amorphous Si3N4 with 4.3 NH2 and 4.3 NH per nm², etch step (*N)2(*NH)SiF + HF(g) + H2O(g) → (*N)(*NH)SiF2 + *NH + H2O(g) (HF breaking the Si-N back bond (to *N), with H2O as the proton's relay), at the Si that starts bonded to F at 1.61, N at 1.70, N at 1.78 and N at 1.82 Å, whose 1.78 Å bond breaks, 1.16 nm² cell by HSE06-D3(BJ)//r²SCAN+rVV10 (remark: not checked against measurements; its edge-sharing tetrahedra may be unusually reactive; one patch of a glass that a learned potential made; one site of one small amorphous model; the surface is metastable, as it has a lower form) → reaction energy ΔE_r (free reactants → free products) -1.21 eV, adsorbed product complex energy with respect to the isolated reactants -1.76 eV
cyclo[CH2CH2CH2CH2CH2CH2CH2CH]* → cyclo[CH2CH2CH2CH2CH2CH2CHCH]* + H* on Ir(111) by rev-vdW-DF2 (remark: not checked against measurements) → ΔE_rxn (species adsorbed separately) -0.41 eV
*SiHCl2 → *SiCl2 + *H over W(110) by r²SCAN+rVV10//rev-vdW-DF2 (remark: not checked against measurements) → ΔE_rxn (species adsorbed separately) -0.24 eV
reaction Mo(N(CH3)2)3* → Mo(N(CH3)2)2* + N(CH3)2* on Mo(110) by RPBE//rev-vdW-DF2 (remark: this method puts whole depositions too far uphill) → ΔE_rxn (species adsorbed separately) -0.64 eV
surface reaction CCHCHCHCC_ads → CCHCHCHC_ads + C_ads over Rh(111) by RPBE//rev-vdW-DF2 (remark: not checked against measurements) → ΔE_rxn (species adsorbed separately) -0.06 eV
the reaction Ti(NH)F* → Ti(NH)* + F* on N/Ti-terminated TiN(100) by rev-vdW-DF2 (remark: this method puts whole depositions too far uphill) → ΔE_rxn (species adsorbed separately) 1.42 eV
(111) surface of silicon with one F atop every top-layer Si atom, etch step (*Si)3SiF + ClF(g) → (*Si)2SiF2 + *SiCl (ClF breaking the Si-Si back bond), 1.15 nm² surface cell by rev-vdW-DF2//r²SCAN+rVV10 (remark: not checked against measurements; a ligand bridges two atoms, which the equation doesn't show; other bonds change too) → reaction energy from the separated reactants to the product -2.34 eV
C2H4* dissociation to 2 CH2* on Ru(10-11) by RPBE//rev-vdW-DF2 (remark: not checked against measurements) → ΔE_rxn (species adsorbed separately) -0.23 eV
amorphous Al2O3 with 7.2 OH/nm², reaction O-H* + Ta(NMe2)5 → O-Ta(NMe2)4* + HNMe2 (Ta(NMe2)5 = pentakis(dimethylamido)tantalum), 1.11 nm² supercell by r²SCAN+rVV10 (remark: not checked against measurements; one patch of a glass that a learned potential made; other bonds change too; the slab has a lower form) → adsorbed-product state energy with respect to the isolated reactants -2.29 eV, net reaction energy with reactants and products at infinite separation -1.40 eV, energy cost of desorbing the volatile by-product 0.89 eV
Langmuir–Hinshelwood step F* + SiH4* → SiH3* + HF* over silicon-terminated C49-TiSi2(021) (a < c < b cell) by optB88-vdW//rev-vdW-DF2 (remark: not checked against measurements) → ΔE_rxn (species adsorbed separately) 0.44 eV
the reaction CH3CCH* → CH3CC* + H* on Al/Ni-terminated NiAl(110) by optB88-vdW//rev-vdW-DF2 (remark: not checked against measurements) → ΔE_rxn (species adsorbed separately) 0.42 eV
SiBCN glass (H atomic fraction 8%, model stoichiometry Si28B24N54C8H10), reaction B-C + HF → B-F + H-C of one molecule with one B-C bond, at one 1.61 Å bond taken as typical, where the attacked boron bonds to 2 N and 1 C and the departing carbon to 1 B and 3 Si, making angles of 102°, 110° and 132° with the bond by r²SCAN+rVV10 (remark: this method missed its lab check on reaction energies; the glass is a bond-switching model; this glass's gap and easiest reactions may be those of defects) → ΔE_rxn (vs. free molecule + empty glass, negative = favourable) -1.10 eV
Si2Cl6(ads) → SiCl2SiCl3(ads) + Cl(ads) on CoSi(100) with mixed Co/Si termination by rev-vdW-DF2 (remark: not checked against measurements; an adsorbate has partly split) → ΔE_rxn (species adsorbed separately) -0.89 eV
*CH2CHCHCHCHCH → *CH2CHCHCCHCH + *H over Cu(111) by RPBE//rev-vdW-DF2 (remark: not checked against measurements) → ΔE_rxn (species adsorbed separately) 0.58 eV
amorphous TiO2 with 4.1 OH/nm², reaction [C6H6N]* + TiCl4 → Cl* + [C6H6N]TiCl3 at a full inhibitor layer of aniline (bound by aniline + OH* → C6H6N* + H2O; 2.7 per nm²), less one molecule per cell,, 1.46 nm² supercell by HSE06-D3(BJ)//r²SCAN+rVV10 (remark: not checked against measurements; in the adsorbed product the ligand only bridges to the surface; one patch of a glass that a learned potential made) → adsorbed-product state energy with respect to the isolated reactants -1.29 eV
clean InAs (110), reaction Te (adatom) + As (top layer) → Te (top layer) + As (adatom) (an adatom's exchange into the top layer), 1.57 nm² surface cell by HSE06-D3(BJ)//r²SCAN+rVV10 (remark: not checked against measurements) → energy of the products relative to the reactants 0.42 eV, reaction energy to the product, at the best site found 0.28 eV